Simulation summary

Task: estimate the DFT (r2SCAN) result for BaIr2Zn [R3m].
Answer: real part of the dielectric function at 633 nm 3.7 and ε″(633 nm) 11

Task: estimate the DFT (r2SCAN) result for rhombohedral Mn4TiZr [R3m].
Answer: B0 72 GPa